We ran r²SCAN on CaMg(AsO4)F (C2/c) and found that its electric field gradient (EFG) Vzz at calcium nuclei is 4.82 ×10²¹ V/m², its EFG asymmetry (Ca) is 0.27, its magnitude of e²qQ/h at the Ca site is 4.75 MHz, its maximum calcium nuclear quadrupole resonance (NQR) frequency is 1.01 MHz, its electric field gradient (EFG) Vzz at magnesium nuclei is -1.30 ×10²¹ V/m² and its EFG asymmetry (Mg) is 0.62.

We ran r²SCAN on ZrRh4Zn2Sn (P4/mmm, no. 123) and found that its electric field gradient (EFG) Vzz at tin nuclei is -2.02 ×10²¹ V/m² and its EFG asymmetry (Sn) is 0.00.

We ran r²SCAN on KGd(SO4)2·H2O (P21/c, no. 14) and found that its electric field gradient (EFG) Vzz at potassium nuclei is -0.98 ×10²¹ V/m², its EFG asymmetry (K) is 0.65, its magnitude of e²qQ/h at the K site is 1.42 MHz, its maximum potassium nuclear quadrupole resonance (NQR) frequency is 0.759 MHz, its electric field gradient (EFG) Vzz at gadolinium nuclei is 5.48 ×10²¹ V/m² and its EFG asymmetry (Gd) is 0.77.

When CuAg7Zn4 (P-1, no. 2) is calculated with r²SCAN, the electric field gradient (EFG) Vzz at copper nuclei is 1.31 ×10²¹ V/m², the EFG asymmetry (Cu) is 0.48, the magnitude of e²qQ/h at the Cu site is 6.96 MHz and the maximum copper nuclear quadrupole resonance (NQR) frequency is 3.61 MHz.